Computed values

We ran r²SCAN+rVV10 on an isolated Zn adatom on Cu(110) (remark: this method missed its lab check on barriers) and found that its hopping diffusion barrier in the easiest direction is 0.255 eV, its hopping diffusion barrier in the second easiest direction is 0.784 eV and its barrier for exchange with a surface atom is 0.307 eV.